DFT results

compound  space group  system  functional  remark  result
SiH3 adsorbed on Si-terminated MnP-type RhSi(011) (axes b < a < c) precovered with 15.2 Si per nm²  -  1.58 nm² cell  RPBE//rev-vdW-DF2  the same calculation in rev-vdW-DF2 missed its lab check on clean surfaces  ΔEf [SiH₄(g)/H₂(g) reference] -0.47 eV
α-SiO₂ (cristobalite) (101) functionalized with 4.9 NH₂ groups per nm²  -  etch step (*O)SiF3 + HF(g) + H2O(g) → *OH + H2O(g) + SiF4(g) (HF breaking the last Si-O back bond, with H2O as the proton's relay; once the site has reacted with 2 HF), 1.63 nm² cell  r2SCAN+rVV10  the surface is metastable, as it has a lower form  energy of the highest occupied state of the initial slab, referenced to vacuum -6.18 eV; E_LUMO − E_vac of the slab before reaction -0.70 eV; top of the slab's occupied states relative to vacuum at the end of the step, with any evolved gas removed -5.72 eV; lowest unoccupied energy level of the slab relative to vacuum after the reaction step and removal of any gaseous product -0.58 eV
bare rutile TiO2(110)  -  ordered monolayer of the alcohol C10H5F17O (R-OH → RO* + H*, R = 1H,1H,2H,2H-perfluorodecyl, H* on a surface anion)  rev-vdW-DF2  not checked against measurements; sensitive to the slab's thickness; a small difference, which magnifies errors  incremental reaction energy per added molecule (2.09 → 2.61 nm⁻², negative if exothermic) -1.2 eV
reaction Si2H6* + Cl* → SiH3SiH2* + HCl* on Ni-terminated δ-Ni2Si(100) (axes b < a < c) precovered with 5.7 Cl per nm²  -  1.05 nm² cell  RPBE//rev-vdW-DF2  not checked against measurements; the layer rearranges into a higher form than its reference, and a lower one may exist; it may split as it lands; an adsorbed state may be short-lived; an adsorbate has partly split  reaction energy at infinite separation of the adsorbed species 0.37 eV
yttrium-doped HfO₂, antipolar orthorhombic phase (Pbca), 6.25% of cation sites doped, 1.56% of oxygen sites vacant as compensation  -  clamped to the polar phase's (001) plane at -1% biaxial strain, in its own lowest orientation, one quasi-random Hf30Y2O63 cell  HSE06 on r2SCAN+rVV10 geometries  not checked against measurements  computed VBM–CBM gap (counting any defect levels) 5.53 eV
IrAl  Pm-3m  V migration by the vacancy mechanism, on Al's site, paired with a vacancy of Al  optB86b-vdW on r2SCAN geometries  not checked against measurements; activation energies built on it missed their lab check  migration barrier in all three dimensions 3.17 eV; peak energy of the highest impurity–vacancy exchange step, measured from the most strongly bound impurity–vacancy pair 3.17 eV
β-Ga₂O₃  No. 12  Cl-Zn pair (Cl_O–Zn_Ga), charge +1, spin 1/2, on the Ga site with 4 O at a mean 1.84 Å and the O site with 3 Ga at a mean 1.91 Å, about C1 symmetry, nucleus: Cl with 1 Zn at 2.31 Å and 2 Ga at 2.35 to 2.37 Å, part of the defect, 3.18 Å from the atom with the most spin  HSE06  -  CQ(³⁵Cl) 13.5 MHz; ηQ 0.39; spin-up minus spin-down electron count in the atom's Voronoi cell 0.004 electrons; l = 1 component of the spin population in the atom's PAW sphere 0.004 electrons
amorphous mixed oxide of indium, gallium and zinc in the atomic proportions 10:1:1  -  In atom (bonded to 6 O at 2.12 to 2.19 Å), defect-free, quenched sample 6  HSE06 on r2SCAN geometries  such values missed their lab check, which had only other elements; a learned potential made the glass  C_Q (e²qQ/h) of ¹¹⁵In 92 MHz
gas-phase dissociation Se(NHMe)(NEtMe) → Se(NHMe) + NEtMe  -  -  ωB97M-V//ωB97X-D3(BJ)  not checked against measurements  bond cleavage energy at 0 K 1.81 eV
Si vacancy with added H near the interface of SiO2 on 4H-SiC(11-20)  -  2.3 Å into the 4H-SiC from interface 1  HSE06  one site in one model  spin-only total magnetic moment of the supercell, charge state -1 2 μB; d(H–C), shortest bond of the H atom, q = -1 1.097 Å; atomic charge of H in the intrinsic atomic orbital basis, charge state -1 0.21 e; maximum Hirshfeld spin moment on a single atom (C), charge state -1 0.52 μB
amorphous mixed oxide of indium, gallium and zinc in the atomic proportions 1:4:1  -  Zn atom (neighbours O at 1.92, 1.94 and 1.98 Å; H at 1.79 Å; nearest metal Ga at 2.89 Å; 1.79 Å from the defect) at an O vacancy holding one H (charge -1; as H on metal; the missing O was bonded to 1 In, 1 Ga and 1 Zn; nearest metals Ga at 1.5 Å, In at 1.8 Å, Zn at 2.3 Å, In at 3.4 Å and Ga at 3.6 Å)  r2SCAN  not checked against measurements; a learned potential made the glass; metals trap two of the electrons, and in HSE06 such forms are almost never as stable as charge +1; without the cell's charged background, about 0.2 eV higher per unit of positive charge; with the core hole its sign may differ  Zn 1s binding energy shift in the initial-state approximation, relative to the Zn mean in the pristine film 0.18 eV; ΔEB(Zn 1s, initial state) with respect to the same site in the defect-free cell 0.70 eV
wurtzite AlN  No. 186  Tc replacing Al (Tc_Al), charge +1, spin 1/2, about Cs symmetry, nucleus: Al with 4 N at 1.87 to 1.91 Å, 3.16 Å from the atom with the most spin, mean of 2 alike  r2SCAN on HSE06 geometries  -  quadrupole coupling constant CQ(²⁷Al) 3.80 MHz; spin-up minus spin-down electron count in the atom's Voronoi cell 0.006 electrons
Si(100)-(2×1) with H-saturated dimers (1 H on each dimer Si)  -  one impact of a neutral 50 eV Ar atom, incident along the normal, aimed at a point 0.1 Å from the middle of the widest gap between the top atoms, on a line that passes 1.91 Å from Si 1.2 Å below the top and 0.15 Å from Si 2.5 Å below the top, slab at 0 K, depths below the host's highest atom, negative above it  r2SCAN molecular dynamics  one trajectory, not a mean  Ek(slab) after 26.9 fs 3.56 eV; Ek(slab) after 29.2 fs 13.59 eV; Ek(slab) after 120.6 fs 3.37 eV; Ek(slab) after 246 fs 4.10 eV; Ek(slab) after 413.2 fs 3.06 eV; Ek(slab) after 538.6 fs 2.73 eV
InGaZnO₄ (amorphous, low density, 4.75 g/cm³)  -  metal with a share of the trapped electrons at interstitial H (charge -1; with two electrons trapped on metals)  r2SCAN  such values missed their lab check; a learned potential made the glass; some sites may ionize in a larger cell; some sites aren't minima in HSE06; some sites include a lasting rearrangement of the glass; most sites are probably less stable than at charge +1  ⁶⁷Zn QCC magnitude (C_Q), avg. of 8 sites where the metal is Zn 27.6 MHz; ⁶⁷Zn NMR quadrupolar coupling magnitude abs(C_Q), lowest of 8 Zn sites 16.3 MHz; upper end of the range of ⁶⁷Zn C_Q magnitudes across 8 sites occupied by zinc 42.3 MHz; 1σ width of the distribution of zinc-67 quadrupolar coupling (C_Q) magnitudes over 8 Zn sites 9.3 MHz
an As vacancy near the interface of HfO2 on GaAs(110)  -  3.1 Å into the GaAs from interface 1, the upper (110) face of GaAs against HfO2, at a site bonded to 4 Ga  r2SCAN  one site in one model; the defect moves or rebonds away from this site; not converged with the cell's size; the same calculation in HSE06 missed its lab check  U_eff = E(q+1) + E(q−1) − 2E(q) at q = -2 -0.55 eV
Ir(C₂H₄)(acac) + CH₄ → IrH(C₂H₄)(acac)(CH₃) (gas phase, oxidative addition)  -  acac: acetylacetonate  transition-state theory with Eckart tunneling on PW6B95-D3(BJ)//ωB97X-D3(BJ)  the same calculation in ωB97M-V missed its lab check on rates; in ωB97M-V at 300 °C it's limited by collisions, so only an upper bound; overstated, as the saddle lies below the reactants; may be far slower at low pressure  log10 of the bimolecular rate constant in cm³/(molecule·s) at 100 °C (high-pressure limit) -9.2; log10 of the bimolecular rate constant in cm³/(molecule·s) at 200 °C (high-pressure limit) -9.2; log10 of the bimolecular rate constant in cm³/(molecule·s) at 300 °C (high-pressure limit) -9.2; log10 of the bimolecular rate constant in cm³/(molecule·s) at 400 °C (high-pressure limit) -9.2